DFT results

compound & method & remark & result \\
\hline
the gas-phase reaction N(CH3)3 → N(CH3)2 + CH3 & r2SCAN-D4//PBE0-D3(BJ) & - & ΔrH(298 K) 289.3 kJ mol⁻¹ \\
silyl-transfer reaction TiCl4 + Si2H6 → Ti(SiH3)Cl3 + SiH3Cl in the gas phase & ωB97M-V//ωB97X-D3(BJ) & not checked against measurements & ΔrH(298 K) 53.6 kJ mol⁻¹; Gibbs free energy of reaction at 100 °C and 1 bar 47.2 kJ mol⁻¹; Gibbs free energy of reaction at 200 °C and 1 bar 46.2 kJ mol⁻¹; Gibbs free energy of reaction at 300 °C and 1 bar 45.3 kJ mol⁻¹; Gibbs free energy of reaction at 400 °C and 1 bar 44.5 kJ mol⁻¹ \\
IrCl(CO)3 + AlH(CH3)2 → IrH(CO)3 + Al(CH3)2Cl (gas-phase ligand exchange) & CCSD(T)//ωB97X-D3(BJ) & not checked against measurements & ΔrH(298 K) -101.2 kJ mol⁻¹ \\
the gas-phase ligand exchange SiHCl3 + Al(N(CH3)2)3 → SiCl3N(CH3)2 + AlH(N(CH3)2)2 & PW6B95-D3(BJ)//ωB97X-D3(BJ) & not checked against measurements & ΔrH(298 K) 1.8 kJ mol⁻¹ \\
the gas-phase reaction RuOF → RuF + O & ωB97M-V//PBE0-D3(BJ) & not checked against measurements; unsure, as CCSD(T) disagrees; a ground state's spin is unsure; spin-orbit coupling is treated only roughly & ΔrH(298 K) 493.5 kJ mol⁻¹ \\
gas-phase reaction SnMe3(OtBu) → SnMe3(OH) + Me2C=CH2 & CCSD(T)//PBE0-D3(BJ) & not checked against measurements & ΔH_rxn at 298 K 60.6 kJ mol⁻¹ \\
silyl-transfer reaction WCl5 + Si2H6 → W(SiH3)Cl4 + SiH3Cl in the gas phase & r2SCAN-D4//ωB97X-D3(BJ) & not checked against measurements; strong spin-orbit coupling is left out & ΔrH(298 K) -3.2 kJ mol⁻¹ \\
the gas-phase ligand exchange NbBr5 + Al(CH3)2Cl → NbBr4Cl + Al(CH3)2Br & PW6B95-D3(BJ)//ωB97X-D3(BJ) & not checked against measurements & ΔrH(298 K) 2.9 kJ mol⁻¹ \\